Computed values

| Formula | Symmetry | Case | Method | Result |
|---|---|---|---|---|
| rhombohedral Co₃Pd₂CuSe₈ | #160 | substitutional Pt on the Pd site (PtPd) (4-fold site), sublattice concentration 1/4 | DFT (r2SCAN) | substitutional energy 0.29 eV |
| monoclinic AgAs₂(001) slab | #14 | 11.6 Å slab | DFT (PBEsol) | WF 4.75 eV |
| tetragonal Sr₂Mn₃As₂O₂(100) slab | #139 | 5.8 Å slab | DFT (PBEsol) | D(E) averaged from about 0.2 eV below to about 0.2 eV above E_F 0.541 states/eV per atom; spin polarisation of the electronic states near the Fermi level -44.68 %; maximum atom-resolved spin moment 3.636 Bohr magnetons |
| YbZnSn | P63mc | (10-10) surface, 15.9 Å film | DFT (PBEsol) | surface energy 1.30 J/m2 |